First-principles data

Crystal & Symmetry & Case & Theory & Volume [Å³/atom] \\
\hline
intermetallic ZnSnBi$_2$ & Pmmn & under uniaxial strain of -2% in the [001] direction & MACE-MPA-0 (machine-learned potential) & 28.2 \\
intermetallic Mg$_3$La$_3$Pt$_2$Pd & P$\bar{6}$2m & biaxially strained by +0.5% in the (0001) plane & MS1 & 23.5 \\